Computed values

| Formula | System | Functional | Remark | Shortest lattice parameter of the pseudocubic cell [Å] | Middle pseudocubic lattice parameter [Å] | Longest edge of the pseudocubic cell [Å] |
|---|---|---|---|---|---|---|
| polar orthorhombic (Pca21) Hf0.5Zr0.5O2 | clamped to the polar phase's (001) plane at -2% biaxial strain, in its own lowest orientation, one quasi-random Hf16Zr16O64 cell | GGA-PBEsol | not checked against measurements | 4.934 | 5.137 | 5.259 |